First-principles data

According to DFT-r2SCAN, ordered Sn₀.₁₂₅Si₀.₈₇₅ (space group No. 121) (at 1 GPa) has a cell volume per atom of 21.4 Å³ per atom.